[r²SCAN] rhombohedral Mn9Pd10Ge8 (R3): largest site-resolved magnetic moment = 4.05 μ_B, spontaneous magnetization = 1.01 T, magnitude of the spin polarization at the Fermi level = 22 %, energy of the lowest non-ferromagnetic order relative to the ferromagnetic state = 60 meV per magnetic atom
[r²SCAN+rVV10] Sc9Bi5O5 (C2/m): heat of formation = -2.14 eV/atom